Computed values

CdSe (F-43m) by a learned potential, quasi-harmonic to first order, on a structure that the potential relaxed and DFT didn't => α_c (300 K, MLIP) 3.0 ppm/°C; vs measured: CdSe (hexagonal, P63mc): linear thermal expansion coefficient = 2.9 10⁻⁶/K (along c)
Sc4Hf3Ga (P-6m2) by a learned potential, quasi-harmonic to first order, on a structure that the potential relaxed and DFT didn't => α_c (300 K, MLIP) 13.9 ppm/°C
hexagonal BGe3V2Zr3 (P63/mcm) by a learned potential, quasi-harmonic to first order, on a structure that the potential relaxed and DFT didn't => α_c (300 K, MLIP) 7.2 ppm/°C
tetragonal La3LiSb2Te2 (P4/mmm) by a learned potential, quasi-harmonic to first order, on a structure that the potential relaxed and DFT didn't => α_c (300 K, MLIP) 12.5 ppm/°C